Computed values

r2SCAN meta-GGA predicts that Pt replacing Si (Pt_Si) in beta-silicon nitride (charge 0, atom: N with 2 Si at 1.70 to 1.71 Å and 1 Pt at 1.88 Å, 1.9 Å from the defect) has a Bader charge of N (ground state) of -1.75 e and a change in the Bader charge of N (from the perfect crystal) of 0.56 e.